Computed values

We ran rev-vdW-DF2//r²SCAN+rVV10 on a neutral Sn atom on Si's site in clean Si(001)-2x1, Sb top layer (2.36 nm² supercell) (remark: r2SCAN+rVV10 missed its lab check; includes a rearrangement of the surface) and found that its segregation energy from the ninth atomic layer to the third atomic layer (under a dimer row) (negative if favourable) is 0.14 eV.
When a neutral Sn atom on Si's site in clean 2×1-reconstructed Si(001) with two top layers of Ge (2.36 nm² supercell) is calculated with HSE06-D3(BJ)//r²SCAN+rVV10 (remark: r2SCAN+rVV10 missed its lab check; includes a rearrangement of the surface), the segregation energy from the ninth atomic layer to the third atomic layer (under a dimer row) (negative if favourable) is -0.19 eV.
When a neutral Ge atom on Si's site in clean Si(001)-2×1, with its top layer of Sb (2.36 nm² cell) is calculated with r²SCAN+rVV10 (remark: this method missed its lab check; includes a rearrangement of the surface), the segregation energy from the ninth atomic layer to the third atomic layer (under a dimer row) (negative if favourable) is 0.04 eV.
We ran HSE06-D3(BJ)//r²SCAN+rVV10 on a neutral C atom on Si's site in clean Si(001)-2×1, strained by −3.0% in its plane (2.22 nm² cell) (remark: r2SCAN+rVV10 missed its lab check; includes a rearrangement of the surface) and found that its segregation energy from the ninth atomic layer to the third atomic layer (under a dimer row) (negative if favourable) is -0.63 eV.